Within LAK, Al3PAsSb in P3m1 (-4.5% biaxial strain in the (0001) plane, other dimensions held) is found to have an energy relative to the unstrained cell of 58.82 meV/atom and a mean in-plane stress, positive in tension of -9.282 GPa.